Simulation summary

Within r2SCAN, Mo4 Re1 Si3 (I4/mcm) is found to have a logarithmic moment ω_log of the Eliashberg spectral function at the r2SCAN level of 19.3 meV, a defect-free London length λ_L with the r2SCAN functional of 76 nm, a ξ_0 (clean limit, r2SCAN) of 32 nm, a r2SCAN superconducting gap anisotropy on the Fermi surface of 32 % and a twice the first moment of the Eliashberg function α²F(ω) in r2SCAN of 401 meV².
C6 Mo1 Nb3 Ti2 (C2/m) was studied in r2SCAN, where its logarithmic moment ω_log of the Eliashberg spectral function at the r2SCAN level equals 25.3 meV, its defect-free London length λ_L with the r2SCAN functional equals 56 nm, its ξ_0 (clean limit, r2SCAN) equals 22 nm, its r2SCAN superconducting gap anisotropy on the Fermi surface equals 34 %, its twice the first moment of the Eliashberg function α²F(ω) in r2SCAN equals 1453 meV² and its thermodynamic critical field H_c at 0 K equals 197 mT.
Within r2SCAN, B4 Ta3 (Immm) is found to have a logarithmic moment ω_log of the Eliashberg spectral function at the r2SCAN level of 30.0 meV, a defect-free London length λ_L with the r2SCAN functional of 38 nm, a ξ_0 (clean limit, r2SCAN) of 2647 nm and a twice the first moment of the Eliashberg function α²F(ω) in r2SCAN of 778 meV².
Hf1 Nb5 Ta2 (P4/mmm) was studied in r2SCAN, where its logarithmic moment ω_log of the Eliashberg spectral function at the r2SCAN level equals 10.9 meV, its defect-free London length λ_L with the r2SCAN functional equals 49 nm, its ξ_0 (clean limit, r2SCAN) equals 9 nm, its r2SCAN superconducting gap anisotropy on the Fermi surface equals 21 %, its twice the first moment of the Eliashberg function α²F(ω) in r2SCAN equals 345 meV² and its depairing current density J_d of the defect-free crystal equals 482 MA/cm².
Within r2SCAN, Pd1 Pt2 Ta1 (I4/mmm) is found to have a logarithmic moment ω_log of the Eliashberg spectral function at the r2SCAN level of 14.7 meV and an electron–phonon coupling constant times mean square phonon energy of 47 meV².
B2 C1 Nb2 (R-3m) was studied in r2SCAN, where its logarithmic moment ω_log of the Eliashberg spectral function at the r2SCAN level equals 29.2 meV, its defect-free London length λ_L with the r2SCAN functional equals 43 nm, its ξ_0 (clean limit, r2SCAN) equals 41 nm, its r2SCAN superconducting gap anisotropy on the Fermi surface equals 37 %, its twice the first moment of the Eliashberg function α²F(ω) in r2SCAN equals 1358 meV² and its thermodynamic critical field H_c at 0 K equals 140 mT.
Au6 Ra2 Th1 (P6/mmm) was studied in r2SCAN, where its logarithmic moment ω_log of the Eliashberg spectral function at the r2SCAN level equals 6.1 meV, its defect-free London length λ_L with the r2SCAN functional equals 61 nm, its ξ_0 (clean limit, r2SCAN) equals 460 nm, its r2SCAN superconducting gap anisotropy on the Fermi surface equals 68 % and its electron–phonon coupling constant times mean square phonon energy equals 31 meV².
Within r2SCAN, Ga1 Mg1 Zn1 (P63mc) is found to have a logarithmic moment ω_log of the Eliashberg spectral function at the r2SCAN level of 11.5 meV, a defect-free London length λ_L with the r2SCAN functional of 32 nm, a ξ_0 (clean limit, r2SCAN) of 590 nm, a r2SCAN superconducting gap anisotropy on the Fermi surface of 41 % and a twice the first moment of the Eliashberg function α²F(ω) in r2SCAN of 137 meV².
Within r2SCAN, Nb6 Sb1 Si1 (F4132) is found to have a logarithmic moment ω_log of the Eliashberg spectral function at the r2SCAN level of 18.8 meV, a defect-free London length λ_L with the r2SCAN functional of 97 nm, a ξ_0 (clean limit, r2SCAN) of 21 nm, a r2SCAN superconducting gap anisotropy on the Fermi surface of 25 % and a twice the first moment of the Eliashberg function α²F(ω) in r2SCAN of 340 meV².
Mo1 N8 Ti7 (R3m) was studied in r2SCAN, where its logarithmic moment ω_log of the Eliashberg spectral function at the r2SCAN level equals 23.7 meV, its defect-free London length λ_L with the r2SCAN functional equals 66 nm, its ξ_0 (clean limit, r2SCAN) equals 24 nm, its r2SCAN superconducting gap anisotropy on the Fermi surface equals 24 % and its twice the first moment of the Eliashberg function α²F(ω) in r2SCAN equals 1098 meV².
Within r2SCAN, B5 Sc3 Si1 (R32) is found to have a logarithmic moment ω_log of the Eliashberg spectral function at the r2SCAN level of 46.7 meV and a twice the first moment of the Eliashberg function α²F(ω) in r2SCAN of 830 meV².
Hf5 N6 Nb1 (C2/m) was studied in r2SCAN, where its logarithmic moment ω_log of the Eliashberg spectral function at the r2SCAN level equals 17.0 meV, its defect-free London length λ_L with the r2SCAN functional equals 49 nm, its ξ_0 (clean limit, r2SCAN) equals 35 nm, its r2SCAN superconducting gap anisotropy on the Fermi surface equals 53 % and its twice the first moment of the Eliashberg function α²F(ω) in r2SCAN equals 1040 meV².
Mg1 Zr3 (Pm-3m) was studied in r2SCAN, where its logarithmic moment ω_log of the Eliashberg spectral function at the r2SCAN level equals 13.6 meV, its defect-free London length λ_L with the r2SCAN functional equals 95 nm, its ξ_0 (clean limit, r2SCAN) equals 125 nm, its r2SCAN superconducting gap anisotropy on the Fermi surface equals 53 % and its twice the first moment of the Eliashberg function α²F(ω) in r2SCAN equals 135 meV².
SrAlSn (P3m1) was studied in r2SCAN, where its logarithmic moment ω_log of the Eliashberg spectral function at the r2SCAN level equals 7.8 meV, its defect-free London length λ_L with the r2SCAN functional equals 105 nm, its ξ_0 (clean limit, r2SCAN) equals 280 nm, its r2SCAN superconducting gap anisotropy on the Fermi surface equals 103 % and its twice the first moment of the Eliashberg function α²F(ω) in r2SCAN equals 91 meV².
Within r2SCAN, yttrium monocarbide (C2/m) is found to have a logarithmic moment ω_log of the Eliashberg spectral function at the r2SCAN level of 20.0 meV, a defect-free London length λ_L with the r2SCAN functional of 86 nm, a ξ_0 (clean limit, r2SCAN) of 247 nm, a r2SCAN superconducting gap anisotropy on the Fermi surface of 99 % and a twice the first moment of the Eliashberg function α²F(ω) in r2SCAN of 880 meV².
LaMg3 (Fm-3m) was studied in r2SCAN, where its logarithmic moment ω_log of the Eliashberg spectral function at the r2SCAN level equals 13.5 meV and its electron–phonon coupling constant times mean square phonon energy equals 90 meV².